[r2SCAN meta-GGA] Rh-Au-Sn compound RhAuSn₄ in No. 55: V_zz(Au) = -12.8 ×10²¹ V/m², Au-site field-gradient asymmetry parameter = 0.04, Au quadrupolar coupling constant C_Q (absolute value) = 169 MHz, highest Au NQR frequency = 84.5 MHz
[r2SCAN meta-GGA] Mg-Pd-Hg compound Mg₂Pd₃Hg in No. 65: V_zz(Hg) = 6.73 ×10²¹ V/m², Hg-site field-gradient asymmetry parameter = 0.44
[r2SCAN meta-GGA] Sr2AuF6 in Cmce: V_zz(Au) = 2.07 ×10²¹ V/m², Au-site field-gradient asymmetry parameter = 0.58
[r2SCAN meta-GGA] francium rubidium mercury fluoride (Fr₄RbHg₃F₁₂) in No. 229: V_zz(Hg) = -15.5 ×10²¹ V/m², Hg-site field-gradient asymmetry parameter = 0.00, Hg quadrupolar coupling constant C_Q (absolute value) = 145 MHz
[r2SCAN meta-GGA] Fe-Rh-Pt compound Fe₄Rh₃Pt₂ in No. 12: V_zz(Pt) = 9.37 ×10²¹ V/m², Pt-site field-gradient asymmetry parameter = 0.24
[r²SCAN+rVV10] silver mercury chloride (Ag₄HgCl₈) in No. 2: V_zz(Hg) = -38.7 ×10²¹ V/m², Hg-site field-gradient asymmetry parameter = 0.03, Hg quadrupolar coupling constant C_Q (absolute value) = 363 MHz, highest Hg NQR frequency = 181 MHz
[r²SCAN+rVV10] sodium gold uranium telluride (Na₂Au₂UTe₄) in No. 12: V_zz(Au) = 7.13 ×10²¹ V/m², Au-site field-gradient asymmetry parameter = 0.31
[r2SCAN meta-GGA] Ti-Nb-Pt compound Ti₃Nb₃Pt₂ in No. 155: V_zz(Pt) = -1.85 ×10²¹ V/m², Pt-site field-gradient asymmetry parameter = 0.00